Simulation summary

rhombohedral Ba2AcNbO6 (R-3, #148)
functional: r2SCAN
hole effective mass m_h* in the (001) plane: 2.0 m0
m_h* (∥ c): 2.9 m0

rhombohedral BaSiH6 (R-3m, #166)
functional: r2SCAN
hole effective mass m_h* in the (001) plane: 0.98 m0
m_h* (∥ c): 1.0 m0

monoclinic K2GeSe3 (C2/m, #12)
functional: r2SCAN+rVV10
effective hole mass parallel to b: 0.64 m0
hole effective mass at 5 degrees from the direction perpendicular to the ab plane: 2.9 m0
m* of holes at 5° from the a-axis: 5.1 m0

matlockite-type SmOCl
functional: r2SCAN
hole effective mass m_h* in the (001) plane: 1.5 m0
m_h* (∥ c): 5.5 m0

monoclinic NaCrGeS3 (P2_1/m, #11)
functional: r2SCAN+rVV10
m_h* (∥ c): 0.78 m0
effective hole mass parallel to b: 1.1 m0
hole effective mass perpendicular to the bc plane: 3.3 m0

triclinic C24H40N2O12 (P-1, #2)
functional: r2SCAN+rVV10
hole effective mass at 13° from the b axis: 3.3 m0
hole effective mass at 18° from the normal to the bc plane: 5.1 m0

K2PtIn2O6 (C2/m)
functional: r2SCAN
effective hole mass parallel to b: 2.0 m0
m* of holes at 9° from the a-axis: 3.8 m0
hole effective mass at 9 degrees from the direction perpendicular to the ab plane: 10 m0

orthorhombic C8N2F4 (P2_12_12_1, #19)
functional: r2SCAN+rVV10
m_h* along a: 2.2 m0
m_h* (∥ c): 8.1 m0

rhombohedral TlAcI (R-3m, #166)
functional: r2SCAN+rVV10
hole effective mass m_h* in the (001) plane: 0.62 m0
m_h* (∥ c): 2.4 m0

monoclinic Li4PN3 (Cc, #9)
functional: r2SCAN
effective hole mass parallel to b: 1.7 m0
m* of holes at 2° from the a-axis: 5.4 m0

hexagonal CaAl12O19 (P6_3mc, #186)
functional: r2SCAN
hole effective mass m_h* in the (001) plane: 1.2 m0

orthorhombic TlCu2NbS4 (Ama2, #40)
functional: r2SCAN
m_h* along a: 0.68 m0
effective hole mass parallel to b: 6.0 m0
m_h* (∥ c): 6.2 m0

tetragonal K2AgAuH6 (I4/mmm, #139)
functional: r2SCAN
hole effective mass m_h* in the (001) plane: 0.24 m0
m_h* (∥ c): 0.69 m0

orthorhombic CrBr2F2 (Cmmm, #65)
functional: r2SCAN+U+rVV10
m_h* (∥ c): 0.037 m0
m_h* along a: 12 m0
effective hole mass parallel to b: 14 m0

CsMgAcF6 (Imma)
functional: r2SCAN
m_h* (∥ c): 9.2 m0
m_h* along a: 11 m0
effective hole mass parallel to b: 21 m0

Ca2Mo3O8 (P-1)
functional: r2SCAN+U
hole effective mass at 6° from the b axis: 1.3 m0
m* of holes at 6° from the a-axis: 5.2 m0
hole effective mass at 4 degrees from the direction perpendicular to the ab plane: 10 m0

triclinic ordered Ba0.4Sr0.6Nb2O6 (P1, #1)
functional: r2SCAN
m_h* along a: 1.0 m0

monoclinic Rb3Ce2HoS6 (C2/m, #12)
functional: r2SCAN+rVV10
effective hole mass parallel to b: 37 m0
m_h* along a: 38 m0

zircon-type LuPO4 (I41/amd)
functional: r2SCAN
hole effective mass m_h* in the (001) plane: 2.6 m0
m_h* (∥ c): 7.9 m0

rhombohedral ZnMn4O8 (R-3m, #166)
functional: r2SCAN+U
hole effective mass m_h* in the (001) plane: 0.99 m0

CuTi2O2(PO4)2 (P21/c)
functional: r2SCAN
m_h* (∥ c): 6.3 m0
effective hole mass parallel to b: 9.1 m0

orthorhombic PNF2 (Cmc2_1, #36)
functional: r2SCAN+rVV10
m_h* (∥ c): 1.1 m0
effective hole mass parallel to b: 9.4 m0

Rb2Zn2O3 (C2/m)
functional: r2SCAN
effective hole mass parallel to b: 0.86 m0
effective mass of holes at an angle of 23° to [101]: 9.8 m0
effective mass of holes at an angle of 7° to [10−1]: 20 m0

Ag3WCl8 (C222)
functional: r2SCAN+U+rVV10
effective hole mass parallel to b: 1.1 m0
m_h* (∥ c): 2.3 m0

triclinic AgPd(BF4)F2 (P1, #1)
functional: r2SCAN
m* of holes at 4° from the a-axis: 2.8 m0
hole effective mass at 4° from the normal to the ac plane: 10 m0

MnP2O6 (C2/c)
functional: r2SCAN+U
hole effective mass at 6 degrees from the direction perpendicular to the ab plane: 28 m0

Cu2Cd3Br8 (C2/m)
functional: r2SCAN+rVV10
effective hole mass parallel to b: 1.4 m0
hole effective mass at 2 degrees from the crystallographic c direction: 3.9 m0
hole effective mass at 2° from the normal to the bc plane: 38 m0

monoclinic RbVO2(SeO4)·3H2O (P2_1, #4)
functional: r2SCAN
effective hole mass parallel to b: 26 m0
hole effective mass along [101]: 43 m0

rhombohedral LiBa3OsO6 (R-3c, #167)
functional: r2SCAN
hole effective mass m_h* in the (001) plane: 20 m0
m_h* (∥ c): 11 m0

BaLuHO2 (P3221)
functional: r2SCAN
hole effective mass m_h* in the (001) plane: 1.9 m0
m_h* (∥ c): 0.98 m0

tetragonal Ga2Se2S (I4_1md, #109)
functional: r2SCAN+rVV10
hole effective mass m_h* in the (001) plane: 0.45 m0
m_h* (∥ c): 3.4 m0

tetragonal Sr2CuNSe (P4/mmm, #123)
functional: r2SCAN
hole effective mass m_h* in the (001) plane: 1.1 m0
m_h* (∥ c): 0.46 m0